[GGA-PBEsol] VNbCN in P3m1, (11-20) surface, 8.7 Å thick film: surface energy per unit area = 2.9 J/m²
[PET-OMat-S (machine-learned potential)] L10 NiZn in P4/mmm, (110) surface, 5.8 Å film: surface energy per unit area = 1.6 J/m²
[PET-OMat-S (machine-learned potential)] BaHfSbBi in R3m, (11-20) surface, 8.8 Å film: surface energy per unit area = 0.5 J/m²
[GGA-PBE] HfNiSi in F-43m, (110) surface, 4.0 Å thick film (remark: doubtful: it includes the strain energy of another functional's geometry): surface energy per unit area = 2.2 J/m²
[vdW-DF-C09] MgSn2Br6 in P-31m, (10-10) surface, 12.2 Å thick film (remark: doubtful: it includes the strain energy of another functional's geometry): surface energy per unit area = 0.3 J/m²
[PET-OMAD-S (machine-learned potential)] alpha-quartz GeO2, (0001) surface, 9.6 Å thick film: surface energy per unit area = 0.7 J/m²
[GGA-PBE] thortveitite-type Y2Si2O7, (110) surface, 16.1 Å thick film (remark: doubtful: it includes the strain energy of another functional's geometry): surface energy per unit area = 0.9 J/m²
[r2SCAN meta-GGA] ordered Hf0.5Zr0.5O2 in I4_1/a, (110) surface, 3.5 Å thick film (remark: doubtful: it includes the strain energy of another functional's geometry): surface energy per unit area = 1.1 J/m²
[GGA-PBEsol] FeAl in Pm-3m, (110) surface, 8.1 Å film (remark: doubtful: it includes the strain energy of another functional's geometry): surface energy per unit area = 2.3 J/m²
[GGA-PBE] half-Heusler MnNiAs, (110) surface, 10.0 Å thick film: surface energy per unit area = 1.3 J/m²
[GGA-PBE] Y2In in P63/mmc, (10-10) surface, 4.6 Å film (remark: doubtful: it includes the strain energy of another functional's geometry): surface energy per unit area = 1.2 J/m²
[MACE-MPA-0 (machine-learned potential)] MnP-type PdSi in Pnma, (001) surface, 12.2 Å film: surface energy per unit area = 1.5 J/m²
[PET-OMat-S (machine-learned potential)] LuAuGe in P63mc, (11-20) surface, 8.7 Å film: surface energy per unit area = 1.2 J/m²
[MACE-MPA-0 (machine-learned potential)] Pt2Si3 in P6_3/mmc, (0001) surface, 6.1 Å thick film: surface energy per unit area = 1.4 J/m²
[PET-OMat-S (machine-learned potential)] Y2AlSnSi2 in C2/m, (010) surface, 8.3 Å film: surface energy per unit area = 0.9 J/m²
[GGA-PBE] PdNiSi2 in P21/m, (010) surface, 3.4 Å film: surface energy per unit area = 1.5 J/m²
[GGA-PBE] LiSbS2 in C2/c, (001) surface, 10.9 Å thick film (remark: doubtful: it includes the strain energy of another functional's geometry): surface energy per unit area = 0.2 J/m²
[GGA-PBEsol] Ni3Sn in P63/mmc, (0001) surface, 10.5 Å film: surface energy per unit area = 1.7 J/m²
[GGA-PBEsol] NiAs-type VP, (10-10) surface, 5.4 Å thick film: surface energy per unit area = 1.9 J/m²
[r2SCAN meta-GGA] InI in Cmcm, (100) surface, 4.7 Å thick film: surface energy per unit area = 0.1 J/m²
[PET-OMAD-S (machine-learned potential)] Ta2W2Mo3 in C2/m, (110) surface, 13.1 Å thick film: surface energy per unit area = 3.4 J/m²
[PET-OMat-S (machine-learned potential)] Nb5Te4 in I4/m, (001) surface, 5.4 Å thick film: surface energy per unit area = 1.0 J/m²
[GGA-PBE] ordered Ta0.5Nb0.5C in R-3m, (10-10) surface, 5.4 Å thick film (remark: doubtful: it includes the strain energy of another functional's geometry): surface energy per unit area = 3.4 J/m²
[MACE-MPA-0 (machine-learned potential)] orthorhombic tridymite (SiO2) in C222_1, (110) surface, 13.2 Å thick film: surface energy per unit area = 1.7 J/m²; vs expt.: SiO2 (amorphous): mean surface energy = 0.259 J/m² (296 K, surface enthalpy, dried precipitated silica gel, heat of solution calorimetry)